compound, system, functional, Bader charge of the reacting W atom at the transition state [e], Bader charge of the reacting C atom at the transition state [e], Bader charge of the reacting S atom at the transition state [e]
clean (110) surface of tungsten, "reaction C2H5S* → C2H5* + S* at a full inhibitor layer of diethyl disulfide (bound by Et2S2 → 2 C2H5S*; 2.7 per nm²), 1.48 nm² periodic slab model", r²SCAN+rVV10, 0.32, -0.22, -0.74